We ran SevenNet-l3i5 (machine-learned potential) on rhombohedral WV2C2 (tungsten vanadium carbide) [R-3m] (at the lattice parameters of TiV2C2) and found that its minimum optical phonon frequency ω_min at the Γ point (imaginary modes negative) is 55.63 1/cm.
When Y2TiRh3 [P4/mmm] is calculated with r2SCAN, the phonon-limited in-plane resistivity ρab at 300 K is 27.78 μΩ·cm, the phonon-induced electrical resistivity in the c direction at 300 K is 27.18 μΩ·cm, the electron-phonon coupling parameter is 0.386 and the average distance an electron travels between collisions at 300 K is 6.066 nm.
When tetragonal tungsten trioxide [P4/nmm] (-3.6% equibiaxial strain in (100)) is calculated with PBEsol (remark: doubtful: the cell's symmetry or starting geometry may have kept it from a lower structure), the frequency of the highest optical mode at Γ in the computed cell is 1060 1/cm, the strain energy per atom is 45.97 meV per atom and the average in-plane stress (tensile positive) is -6.499 GPa.
We ran r2SCAN on hexagonal ZnSrOTe [P6_3mc] (remark: doubtful: two programs disagree under PBEsol) and found that its birefringence Δn (ne − no) is -0.306.
When hexagonal vanadium diphosphide [P6/mmm] is calculated with SG4, the atomic volume is 12.5 Å³/atom.
We ran PBEsol on tetragonal Mg4Rb2KCsP4 [I4mm] and found that its atomic volume is 26.4 Å³/atom.
When rhombohedral Zn4CdS3Se2 [R3m] is calculated with r2SCAN, the heat of formation is -0.88 eV/atom.
We ran PET-MAD-S 1.6 (machine-learned potential) on Ra2LaSbO6 [R-3] and found that its atomic volume is 16.8 Å³/atom.
We ran PET-OMat-S (machine-learned potential) on orthorhombic intermetallic CaYCu2Ga4 [Amm2] and found that its B0 is 67 GPa.
When tetragonal intermetallic Ni2AuIn [P4/mmm] (at the lattice parameters of Pd2AuIn) is calculated with LAK, the DOS within ~0.2 eV of EF is 0.619 states/eV per atom, the near-EF spin polarization is -41.01 % and the largest atomic spin magnetic moment is 0.754 Bohr magnetons.
When orthorhombic intermetallic VCo5 [Cmmm] is calculated with PBEsol (remark: doubtful), the B0 is 235 GPa.
We ran r2SCAN+rVV10 on monoclinic intermetallic Nb5VMo2 [C2] (-4.5% strain along the [100] axis, no transverse cell relaxation) and found that its DOS within ~0.2 eV of EF is 0.883 states/eV per atom.